Within r²SCAN+rVV10, rhombohedral NaScPo<sub>2</sub> [R-3m] is found to have an average Bader charge of Na of 0.84 e, an average Bader charge of Sc of 1.65 e and an average Bader charge of Po of -1.25 e.